DFT results

compound, space group, system, theory, work function [eV]
Cu3AsSe3S, Cm, "(20-1) surface, ending in AsSe2 over Cu", DFT-r2SCAN, 5.5
Y2Mg3Ag2, C2/m, "(31-1) surface, ending in Ag over Y", DFT-r2SCAN, 3.6
Ag3P11, Cm, "(20-1) surface, ending in Ag over P", DFT-r2SCAN, 5.2
Sr2Cr3As2O2, I4/mmm, "(114) surface, ending in half a plane of Cr over SrAs", DFT-r2SCAN, 3.5
ThRhGa(0001) surface, "P-62m, #189", "Th3Rh-terminated, with Rh2Ga3 beneath", DFT-r2SCAN, 3.4
CsCl-type LaZn, Pm-3m, "(100) surface, ending in La over Zn", DFT-r2SCAN, 2.8
Sc6GeTe3Se2(10-1) surface, "C2/m, #12", "Sc-terminated, with 2 Sc beneath", DFT-r2SCAN, 3.4
AgPdF5, Immm, "(110) surface, ending in F over F and AgPdF2", DFT-r2SCAN, 8.4
MoGa4(100) surface, "Im-3m, #229", "terminated by half a plane of Mo, with 4 Ga beneath", DFT-r2SCAN, 3.1
La3MgBi5, P63/mcm, "(10-11) surface, ending in half a plane of LaBi over Bi", r2SCAN+rVV10, 3.9
VNiP, Pnma, "(100) surface, ending in V over Ni", DFT-r2SCAN, 3.6
Y3AlN(100) surface, "Pm-3m, #221", "YAl-terminated, with Y2N beneath", DFT-r2SCAN, 3.0
Zr13S24(113) surface, "P-1, #2", "Zr7S12-terminated, with Zr6S12 beneath", DFT-r2SCAN, 4.6
CoNi3(010) surface, "Pmmm, #47", "terminated by 2 Ni, with CoNi beneath", DFT-r2SCAN, 4.8
Tb16B4Br23(001) surface, "C2/m, #12", "terminated by Br (out of 3 Br), with 2 Br (out of 3 Br) and 2 Tb beneath", r2SCAN+rVV10, 4.0
TaNb2B6(10-10) surface, "P6/mmm, #191", "terminated by 2 B (out of 3 B), with 2 B (out of 3 B) and TaNb2 beneath", DFT-r2SCAN, 4.9
NdAuSn(10-12) surface, "P63mc, #186", "terminated by half a plane of Au, with Sn beneath", DFT-r2SCAN, 4.0
Ru2MnSn(110) surface, "Fm-3m, #225", "Ru2MnSn-terminated, with Ru2MnSn beneath", DFT-r2SCAN, 4.5
CrFe3Al2(010) surface, "Cmmm, #65", "CrFe2Al-terminated, with CrFe2Al beneath", DFT-r2SCAN, 4.7
LaPd4Sb(001) surface, "Cmmm, #65", "Pd2Sb-terminated, with LaPd2 beneath", DFT-r2SCAN, 4.8
Y9Al3O2, P-3m1, "(10-11) surface, ending in Y3Al3 over Y6O2", DFT-r2SCAN, 2.8
CaMg4Ag(100) surface, "Pmma, #51", "Mg-terminated, with Mg and Mg beneath", DFT-r2SCAN, 3.6
Ti3Fe2Ga3(0001) surface, "P-62m, #189", "terminated by 3 Ti, with Fe2Ga3 beneath", DFT-r2SCAN, 3.2
LaCu2Ge2, I4/mmm, "(001) surface, ending in La over Ge", DFT-r2SCAN, 2.1